DFT results

formula, symmetry, system, theory, result
nickel copper germanide (Ni12CuGe3), "P4/mmm, #123", -, DFT-r2SCAN, incompressibility 210 GPa
cadmium beryllium sulfide (CdBeS2), "Pna21, #33", (120)-oriented surface, r2SCAN+rVV10, surface energy per unit area 0.64 J/m2